## F-43m GaP with [Ge_Ga] = 1.5×10²¹ cm⁻³ (6.25% of Ga sites), neutral dopant in a -43m configuration, repeated periodically, cell clamped at the dopant-free r2SCAN lattice
r²SCAN results
remark: not checked against measurements
average Ge nearest-neighbor distance: 2.392 Å
Ge off-center displacement: 0.00 Å
mean bond distance between the atom to be replaced and its first neighbours in the perfect host crystal: 2.361 Å